First-principles data

Task: estimate the r2SCAN meta-GGA result for a nanosheet of AlBN₂.
Answer: conduction band minimum below the vacuum level 1.63 eV

Q: What does PBE+D3(BJ) give for a nanosheet of lead oxide PbO?
A: The conduction band minimum below the vacuum level is 2.02 eV.

Task: estimate the r2SCAN meta-GGA result for a sheet of WMoS4 (+2% biaxial strain in its plane).
Answer: conduction band minimum below the vacuum level 4.59 eV

Task: estimate the HSE06 hybrid DFT result for a sheet of InAl2GaSe6 (remark: doubtful).
Answer: conduction band minimum below the vacuum level 5.12 eV

Task: estimate the DFT (PBEsol) result for a nanosheet of ordered BiSbSe₀.₅S₁.₅Te (remark: doubtful).
Answer: conduction band minimum below the vacuum level 4.72 eV

Task: estimate the DFT (PBE) result for a nanosheet of Ga₆Te₃Se₂S (remark: doubtful).
Answer: conduction band minimum below the vacuum level 4.07 eV

Q: What does rev-vdW-DF2 give for a nanosheet of ordered Sn₀.₅Ge₀.₅O?
A: The conduction band minimum below the vacuum level is 4.04 eV.

Q: What does HSE06 hybrid DFT give for a nanosheet of molybdenum selenide MoSe₂?
A: The conduction band minimum below the vacuum level is 3.65 eV.

Task: estimate the HSE06 hybrid DFT result for a sheet of Bi2S3.
Answer: conduction band minimum below the vacuum level 5.11 eV

Q: What does rVV10 give for a nanosheet of ordered In₂S₀.₅Se₂.₅?
A: The conduction band minimum below the vacuum level is 5.84 eV.

Q: What does DFT (PBEsol) give for a sheet of CdMg5O6 (remark: doubtful)?
A: The conduction band minimum below the vacuum level is 3.00 eV.

Q: What does revPBE give for a nanosheet of GeSb₂Se₄ (remark: doubtful)?
A: The conduction band minimum below the vacuum level is 5.55 eV.

Q: What does PBE0@PBE give for a nanosheet of ordered SnS₀.₅Se₀.₅?
A: The conduction band minimum below the vacuum level is 2.80 eV.

Q: What does DFT (PBEsol) give for a sheet of Bi2OSe2?
A: The conduction band minimum below the vacuum level is 4.26 eV.

Task: estimate the TPSS result for a nanosheet of InSbSeTe₂ (in the BiSbSeTe₂ lattice).
Answer: conduction band minimum below the vacuum level 4.96 eV

Task: estimate the DFT (PBE) result for a nanosheet of MoSeTe (remark: doubtful).
Answer: conduction band minimum below the vacuum level 3.37 eV

Task: estimate the DFT (PBEsol) result for a nanosheet of ScSbSe₂Te (remark: doubtful).
Answer: conduction band minimum below the vacuum level 4.07 eV

Task: estimate the r2SCAN meta-GGA result for a nanosheet of VSeTe (isotropic in-plane strain of +1%).
Answer: conduction band minimum below the vacuum level 5.09 eV

Task: estimate the DFT (PBE) result for a nanosheet of BiSb₅S₉.
Answer: conduction band minimum below the vacuum level 5.22 eV

Task: estimate the rSCAN result for a nanosheet of CdSeMoO₆ (isotropic in-plane strain of +1.5%).
Answer: conduction band minimum below the vacuum level 5.22 eV

Q: What does r2SCAN meta-GGA give for a sheet of GeSb2Te4?
A: The conduction band minimum below the vacuum level is 4.20 eV.

Task: estimate the WC result for a nanosheet of ZrSSe (isotropic in-plane strain of -1.6%).
Answer: conduction band minimum below the vacuum level 5.27 eV

Task: estimate the PBE+D3 result for a sheet of As2STe2 (remark: doubtful).
Answer: conduction band minimum below the vacuum level 5.15 eV

Task: estimate the DFT (PBEsol) result for a sheet of CdSe.
Answer: conduction band minimum below the vacuum level 4.69 eV

Q: What does DFT (PBEsol) give for a sheet of WMoO6 (remark: doubtful)?
A: The conduction band minimum below the vacuum level is 7.04 eV.

Task: estimate the optB88-vdW result for a nanosheet of aluminum sulfide AlS (in the GaS lattice).
Answer: conduction band minimum below the vacuum level 3.98 eV

Q: What does DFT-LDA give for a sheet of PtZrSnSe6 (on the lattice of HfZrSnSe6)?
A: The conduction band minimum below the vacuum level is 5.32 eV.

Task: estimate the vdW-DF-cx result for a nanosheet of Pt₂SnS₂Te₃Se (uniaxially strained by +2.4% along a shortest lattice vector, transverse dimensions unchanged) (remark: doubtful).
Answer: conduction band minimum below the vacuum level 4.24 eV

Q: What does DFT-LDA give for a nanosheet of lead selenide PbSe (uniaxial strain of +0.5% in the sheet plane, transverse to the shortest primitive vector)?
A: The conduction band minimum below the vacuum level is 3.52 eV.

Q: What does HSE06@PBE give for a sheet of Tl2ClI (remark: doubtful)?
A: The conduction band minimum below the vacuum level is 2.68 eV.

Q: What does DFT (PBEsol) give for a nanosheet of tungsten molybdenum sulfide W₂MoS₆?
A: The conduction band minimum below the vacuum level is 3.97 eV.

Q: What does SCAN give for a nanosheet of Ge₂PBr (uniaxial strain ε_xx = +2.4%, x ∥ shortest lattice vector)?
A: The conduction band minimum below the vacuum level is 4.67 eV.